Calculated properties

Q: What does DFT-r2SCAN give for ScMoCr4 (No. 216)?
A: The imaginary part of the interband dielectric function at 0.5 eV is 18, the imaginary part of the interband dielectric function at 0.75 eV is 27, the imaginary part of the interband dielectric function at 1 eV is 33, the imaginary part of the interband dielectric function at 1.25 eV is 44, the imaginary part of the interband dielectric function at 1.5 eV is 46 and the imaginary part of the interband dielectric function at 2 eV is 49.